Compound	Symmetry	System	Method	Result
ScVO4 (scandium orthovanadate)	#13	temperature: 300 K	DFT (r2SCAN)	median group velocity of heat-carrying phonons along the direction of lowest thermal conductivity 2.1 km/s; median τ of heat-carrying phonons along the direction of lowest κ 0.75 ps
AsP3	Pm	at 300 K	r2SCAN+rVV10	median group velocity of heat-carrying phonons along the direction of highest thermal conductivity 2.5 km/s; median relaxation time of heat-carrying phonons along the highest-κ direction 6.3 ps
delafossite copper(I) ferrite	-	temperature: 300 K	r2SCAN+U	median group velocity of heat-carrying phonons along the direction of lowest thermal conductivity 2.5 km/s; median τ of heat-carrying phonons along the direction of lowest κ 28 ps
Rb2TiTeO6	#146	temperature: 600 K	DFT (r2SCAN)	median group velocity of heat-carrying phonons along the direction of lowest thermal conductivity 1.6 km/s; median τ of heat-carrying phonons along the direction of lowest κ 4.1 ps
Nd2Ti2O5S2	I4/mmm	at 300 K	DFT (r2SCAN)	median group velocity of heat-carrying phonons along the direction of lowest thermal conductivity 2.5 km/s; median τ of heat-carrying phonons along the direction of lowest κ 14 ps
CaRh2O4	#62	temperature: 600 K	DFT (r2SCAN)	median group velocity of heat-carrying phonons along the direction of lowest thermal conductivity 2.5 km/s; median τ of heat-carrying phonons along the direction of lowest κ 4.4 ps
HfS2 (hafnium(IV) sulfide)	#166	temperature: 600 K	r2SCAN+rVV10	median group velocity of heat-carrying phonons along the direction of highest thermal conductivity 2.7 km/s; median relaxation time of heat-carrying phonons along the highest-κ direction 8.2 ps
MnPS3	R-3	at 600 K	r2SCAN+rVV10	median group velocity of heat-carrying phonons along the direction of highest thermal conductivity 2.9 km/s; median relaxation time of heat-carrying phonons along the highest-κ direction 5.0 ps
titanium aluminium carbide 312 MAX phase	-	temperature: 300 K	DFT (r2SCAN)	median group velocity of heat-carrying phonons along the direction of highest thermal conductivity 2.8 km/s; median relaxation time of heat-carrying phonons along the highest-κ direction 14 ps
WMo3Te2S6	#187	temperature: 600 K	r2SCAN+rVV10	median group velocity of heat-carrying phonons along the direction of lowest thermal conductivity 1.5 km/s; median τ of heat-carrying phonons along the direction of lowest κ 87 ps
Ta2O5 (tantalum(V) oxide)	#63	temperature: 300 K	DFT (r2SCAN)	median group velocity of heat-carrying phonons along the direction of highest thermal conductivity 2.5 km/s; median relaxation time of heat-carrying phonons along the highest-κ direction 10 ps
RhSeF	#12	temperature: 600 K	r2SCAN+rVV10	median group velocity of heat-carrying phonons along the direction of highest thermal conductivity 2.1 km/s; median relaxation time of heat-carrying phonons along the highest-κ direction 6.1 ps
SrNb4O6	P4/mmm	at 300 K	DFT (r2SCAN)	median group velocity of heat-carrying phonons along the direction of highest thermal conductivity 2.3 km/s; median relaxation time of heat-carrying phonons along the highest-κ direction 3.2 ps
alpha-mercury(I) molybdate	-	temperature: 300 K	r2SCAN+rVV10	median group velocity of heat-carrying phonons along the direction of highest thermal conductivity 2.0 km/s; median relaxation time of heat-carrying phonons along the highest-κ direction 15 ps
LiMn(CO3)2	P-1	at 300 K	r2SCAN+U	median group velocity of heat-carrying phonons along the direction of highest thermal conductivity 3.6 km/s; median relaxation time of heat-carrying phonons along the highest-κ direction 3.4 ps
Ba3OTe2	#62	temperature: 300 K	r2SCAN+rVV10	median group velocity of heat-carrying phonons along the direction of highest thermal conductivity 1.2 km/s; median relaxation time of heat-carrying phonons along the highest-κ direction 8.4 ps
MnTaO4	#12	temperature: 300 K	r2SCAN+U	median group velocity of heat-carrying phonons along the direction of highest thermal conductivity 2.8 km/s; median relaxation time of heat-carrying phonons along the highest-κ direction 8.2 ps
PbFCl-type terbium oxide chloride	-	temperature: 300 K	DFT (r2SCAN)	median group velocity of heat-carrying phonons along the direction of highest thermal conductivity 2.2 km/s; median relaxation time of heat-carrying phonons along the highest-κ direction 4.6 ps
GeP2Se6	#146	temperature: 600 K	r2SCAN+rVV10	median group velocity of heat-carrying phonons along the direction of lowest thermal conductivity 1.3 km/s; median τ of heat-carrying phonons along the direction of lowest κ 14 ps
Sr2Fe2OSe2F2	#139	temperature: 600 K	DFT (r2SCAN)	median group velocity of heat-carrying phonons along the direction of lowest thermal conductivity 1.7 km/s; median τ of heat-carrying phonons along the direction of lowest κ 2.9 ps
AlMoO3	#11	temperature: 300 K	r2SCAN+U	median group velocity of heat-carrying phonons along the direction of highest thermal conductivity 3.1 km/s; median relaxation time of heat-carrying phonons along the highest-κ direction 20 ps
beta-indium(II) selenide	-	temperature: 300 K	r2SCAN+rVV10	median group velocity of heat-carrying phonons along the direction of highest thermal conductivity 1.3 km/s; median relaxation time of heat-carrying phonons along the highest-κ direction 47 ps
CuMoO4 (cupric molybdate)	#2	temperature: 600 K	DFT (r2SCAN)	median group velocity of heat-carrying phonons along the direction of lowest thermal conductivity 1.5 km/s; median τ of heat-carrying phonons along the direction of lowest κ 2.0 ps
Cu2ZnO3	Pmmn	at 300 K	DFT (r2SCAN)	median group velocity of heat-carrying phonons along the direction of lowest thermal conductivity 2.1 km/s; median τ of heat-carrying phonons along the direction of lowest κ 45 ps